DFT results

| Crystal | Space group | System | Functional | Cell volume per atom [Å3/atom] |
|---|---|---|---|---|
| Pt5Ni3Ge2Si6 | Pm | +0.75% strain applied along the [100] axis | PET-OMat-S (machine-learned potential) | 15 |